Calculated properties

## H3PO4-assisted hydrolysis of the Si–N bond in the silicon oxynitride cluster model Si(OSiH3)2(OH)-NHSiH3 in aqueous solution, 3 further explicit waters, etchant at 1 mol/L, associative path
ωB97M-V/SMD//B3LYP-D4 results
remark: this method missed its lab check; the change with temperature is unreliable; ωB97M-V's Si-N barriers are far below those from measured etch rates
Gibbs free energy barrier at 80 °C (largest rise from the reactants or any preceding minimum): 70.1 kJ mol⁻¹
log10(k_Eyring/s⁻¹) per bond at 80 °C with 1 mol/L etchant: 2.5
Gibbs free energy barrier at 160 °C (largest rise from the reactants or any preceding minimum): 87.6 kJ mol⁻¹
log10(k_Eyring/s⁻¹) per bond at 160 °C with 1 mol/L etchant: 2.4

## aqueous-phase oxidation of Ge(SiH3)(OH)2-SiH3 (a model cluster for SiGe) with Br2 at the Ge-Si bond, 3 further explicit waters, etchant at 1 mol/L, one-step oxidation
ωB97M-V/SMD//B3LYP-D4 results
remark: this method missed its lab check; the change with temperature is unreliable; ωB97M-V's barriers for Ge and SiGe are far above those from measured etch rates
Gibbs free energy barrier at 80 °C (largest rise from the reactants or any preceding minimum): 100.1 kJ mol⁻¹
log10(k_Eyring/s⁻¹) per bond at 80 °C with 1 mol/L etchant: -1.9

## Si–C bond cleavage in the SiC or SiCO cluster model Si(OH)3-CH2SiH3 by OH⁻ in aqueous solution, 1 further explicit water, etchant at 1 mol/L, associative path
ωB97M-V/SMD//B3LYP-D4 results
remark: this method missed its lab check; the change with temperature is unreliable; with so few waters the separated reactants lie too high, so the etchant seems too reactive
Gibbs free energy barrier at 80 °C (largest rise from the reactants or any preceding minimum): 87.8 kJ mol⁻¹
log10(k_Eyring/s⁻¹) per bond at 80 °C with 1 mol/L etchant: -0.1

## Si-N scission by HF with H3O⁺ (aqueous, H-rich nitride or polysilazane cluster model SiH(NH2)2-NHSiH3), 3 further explicit waters, etchant at 1 mol/L, its parts already together, associative path
ωB97M-V/SMD//B3LYP-D4 results
remark: this method missed its lab check; the change with temperature is unreliable; probably overstates the barrier, as another protonated group would leave first; ωB97M-V's Si-N barriers are far below those from measured etch rates
Gibbs free energy barrier at 80 °C (largest rise from the reactants or any preceding minimum): 28.3 kJ mol⁻¹
log10 of the Eyring rate constant per bond (s⁻¹) at 80 °C and 1 M preassociated etchant: 8.7

## aqueous cleavage of the Hf-N bond of Hf(NH2)3-NHHf(NH2)3 (a cluster model of a nitrogen-rich nitride of Hf) by water, 3 further explicit waters, in pure water, hydrolysis
ωB97M-V/SMD//B3LYP-D4 results
remark: this method missed its lab check; the change with temperature is unreliable; the metal has fewer neighbors than in many solids, so may react far more easily than its film; the metal may hold too few waters; ωB97M-V's barriers on metals are below measured ones; forms with a further bridge, which can be much lower, were left out
Gibbs free energy barrier at 80 °C (largest rise from the reactants or any preceding minimum): 55.6 kJ mol⁻¹
log10 k (Eyring, per bond, k in s⁻¹, 80 °C, pure water): 4.6
Gibbs free energy barrier at 160 °C (largest rise from the reactants or any preceding minimum): 57.0 kJ mol⁻¹
log10 k (Eyring, per bond, k in s⁻¹, 160 °C, pure water): 6.1

## aqueous Si-N bond scission in Si(NH2)3-N(SiH3)2 (a cluster representing silicon nitride) by HF in the presence of H3O⁺, 3 further explicit waters, etchant at 1 mol/L, its parts already together, associative path
ωB97M-V/SMD//B3LYP-D4 results
remark: this method missed its lab check; the change with temperature is unreliable; probably overstates the barrier, as another protonated group would leave first; ωB97M-V's Si-N barriers are far below those from measured etch rates
Gibbs free energy barrier at 80 °C (largest rise from the reactants or any preceding minimum): 85.8 kJ mol⁻¹
log10 of the Eyring rate constant per bond (s⁻¹) at 80 °C and 1 M preassociated etchant: 0.2

## Si-O bond-breaking step in wet etching of a silylated oxide or low-k film by aqueous OH⁻ (cluster model SiF3-OSi(CH3)3), 3 further explicit waters, etchant at 1 mol/L, associative path
ωB97M-V/SMD//B3LYP-D4 results
remark: this method missed its lab check; the change with temperature is unreliable
Gibbs free energy barrier at 80 °C (largest rise from the reactants or any preceding minimum): 77.3 kJ mol⁻¹
log10(k_Eyring/s⁻¹) per bond at 80 °C with 1 mol/L etchant: 1.4

## aqueous-phase scission of the vanadium–oxygen bond in VO(OH)2-OVO(OH)2 (a molecular model for V2O5) by HCl, 3 further explicit waters, etchant at 1 mol/L, its parts already together, a path on which the metal first binds the new group
ωB97M-V/SMD//B3LYP-D4 results
remark: this method missed its lab check; the change with temperature is unreliable; the metal has fewer neighbors than in many solids, so may react far more easily than its film; the metal may hold too few waters; ωB97M-V's barriers on metals are below measured ones; forms with a further bridge, which can be much lower, were left out
Gibbs free energy barrier at 80 °C (largest rise from the reactants or any preceding minimum): 63.9 kJ mol⁻¹
log10 of the Eyring rate constant per bond (s⁻¹) at 80 °C and 1 M preassociated etchant: 3.4